DFT results

formula & symmetry & functional & result \\
\hline
CuInUTe3 & Cmcm & r2SCAN+rVV10 & states at Fermi level with spin-orbit coupling 0.39 per eV per atom \\
ScIrAl₂ & Cmcm & r2SCAN & states at Fermi level with spin-orbit coupling 0.54 per eV per atom; cohesive energy with spin-orbit coupling 5.30 eV/atom \\
TiRuPtGa & I4̄m2 & r2SCAN & states at Fermi level with spin-orbit coupling 0.26 per eV per atom \\
TiCo₄Ir & F4̄3m & r2SCAN & states at Fermi level with spin-orbit coupling 0.72 per eV per atom; cohesive energy with spin-orbit coupling 5.17 eV/atom \\
RhPtAg & P4/nmm & r2SCAN & states at Fermi level with spin-orbit coupling 0.78 per eV per atom \\
HfPd6Sn & P4/mmm & r2SCAN & states at Fermi level with spin-orbit coupling 0.19 per eV per atom \\
La3Pd4Sb4 & Immm & r2SCAN & states at Fermi level with spin-orbit coupling 0.37 per eV per atom \\
Ca₂ScIr₄Ge₃ & P4̄m2 & r2SCAN & states at Fermi level with spin-orbit coupling 0.40 per eV per atom \\
CrTa₂Te₂Se₄ & Pc & r2SCAN+rVV10 & states at Fermi level with spin-orbit coupling 0.39 per eV per atom \\
BaAu4Zn6 & P-6m2 & r2SCAN & states at Fermi level with spin-orbit coupling 0.43 per eV per atom \\
Pt3In2 & P63/mmc & r2SCAN & states at Fermi level with spin-orbit coupling 0.16 per eV per atom \\
Au₅Sb & P6̄2m & r2SCAN & states at Fermi level with spin-orbit coupling 0.29 per eV per atom \\